* F interstitial in amorphous In2O3, at a site where it rests at charge -1 as a fluoride ion, with F bonded to In at 2.29 Å, In at 2.29 Å, In at 2.56 Å, Fermi level at the conduction band minimum, against ½F2: HISS (remark: a learned potential made the glass; not checked against measurements; one site in one model) charged-state formation energy (q = -1) -3.70 eV
* amorphous InGaZnO4 with 6.9 OH/nm², band of the antisymmetric Si-Cl stretch of Cl bonded to Si (2 modes per cell) at the reacting site after the step O-Si(SiCl3)Cl2* + H2O → O-Si(SiCl3)Cl(OH)* + HCl (earlier: Si2Cl6 binds at O-H and loses Cl as HCl; SiCl3 = trichlorosilyl), 1.2 nm² cell: r2SCAN+rVV10 (remark: such values missed their lab check in r2SCAN+rVV10; one small patch, and a learned potential made the glass; the product may have lower forms) harmonic vibrational frequency of the band's lowest mode 560 cm-1, ω_harm (highest mode of the band) 587 cm-1, harmonic vibrational frequency for an electric field normal to the surface 585 cm-1, harmonic frequency ω as probed by a surface-parallel IR field 575 cm-1
* initially unpassivated molybdenum (100) surface with bromine adsorbed to an areal density of 10.1 atoms/nm², reaction Br(g) → Br(surface), 0.79 nm² cell: RPBE//r2SCAN+rVV10 (remark: r2SCAN+rVV10 missed its lab check; r2SCAN+rVV10's magnetism here may be an artefact) integral reaction energy at this coverage, averaged from zero coverage -2.91 eV
* amorphous indium gallium zinc oxide with an atomic ratio of In:Ga:Zn = 3:2:1, O atom (bonded to 2 In and 1 Ga; 3.47 Å from the defect) at interstitial H (charge +1; as a hydroxyl; nearest metals Ga at 2.4 Å, Zn at 2.7 Å, In at 2.7 Å, Ga at 2.8 Å and In at 3.2 Å): DFT (r2SCAN) (remark: such values missed their lab check; a learned potential made the glass) ¹⁷O C_Q 5.33 MHz, quadrupole asymmetry parameter η 0.43
* transition state for F diffusion into Si/Ti-terminated TiSi(210), axes b < c < a, the most weakly bound atom of an adsorbed layer of 5.1 F atoms/nm² (5 per cell), with the others left on the surface, between its most stable site up to 2.15 Å deep and that 2.15 to 4.3 Å deep: rev-vdW-DF2 magnitude of the largest host-atom displacement from all F in the simulation cell 0.91 Å, F-induced host strain energy (supercell total for all F atoms) 4.47 eV
* O-elimination step cyclo[C(CH3)(O)CHCHCHCH]* → (MeCp)* + O* on a Rh(100) slab: optB88-vdW//rev-vdW-DF2 (remark: not checked against measurements) reaction energy for separately adsorbed reactants and products -0.69 eV
* cleavage of the Si-C bond of Si(OH)3-CF3 by water in aqueous solution, with Si(OH)3-CF3 as a cluster model of a low-k film as made or after a plasma, 3 further explicit waters, in pure water, an alternative to the lowest path found, associative path: LC-ωPBE-D3(BJ)/SMD//B3LYP-D4 (remark: this method missed its lab check) Δ‡G at 25 °C (greatest increase from the reactants or any preceding local minimum) 106.5 kJ/mol
* wurtzite gallium(III) nitride, Hg(Ga), charge 0, spin 1/2, about Cs symmetry, nucleus: N with 3 Ga at 1.90 to 1.92 Å and 1 Hg at 2.18 Å, 3.59 Å from the atom with the most spin, mean of 2 alike: r2SCAN on HSE06 geometries e²Qq/h (¹⁴N) 0.50 MHz, site spin magnetisation (Voronoi-cell integration) 0.056 electrons